Calculated properties

compound  space group  functional  result
CuSbOSe  Aem2  r²SCAN  nearest-neighbour bond length d(Sb–O) 2.03 angstrom; nearest-neighbour bond length d(Cu–Se) 2.40 angstrom
Ba2Zn4InSi3  P-4m2  r²SCAN  nearest-neighbour bond length d(Zn–Si) 2.52 angstrom; nearest-neighbour bond length d(Zn–In) 2.72 angstrom; nearest-neighbour bond length d(Ba–Si) 3.38 angstrom
Ta4AlC2  Cmcm  r²SCAN  nearest-neighbour bond length d(Ta–C) 2.16 angstrom; nearest-neighbour bond length d(Ta–Al) 2.60 angstrom
LaIr2P  Cmcm  r²SCAN  nearest-neighbour bond length d(Ir–P) 2.32 angstrom; nearest-neighbour bond length d(La–Ir) 3.02 angstrom